Calculated properties

1. Ti3ZrC4 in P-6m2: rVV10 mean density of states in a window of roughly ±0.2 eV centred on E_F 0.152 states/eV per atom
2. K3Na4RbS4 in I4mm, #107: r²SCAN one-third of the trace of the high-frequency dielectric tensor 3.259, static refractive index n(0) averaged over directions 1.805, birefringence Δn (n_e − n_o) 0.007